DFT results

We ran r2SCAN meta-GGA on SrCa$_{8}$Ag$_{6}$ (space group R$\bar{3}$) and found that its number of 4d electrons per silver atom in filled states is 9.9 and its occupied Ag 4d band centre relative to E$_{F}$ is -5.14 eV.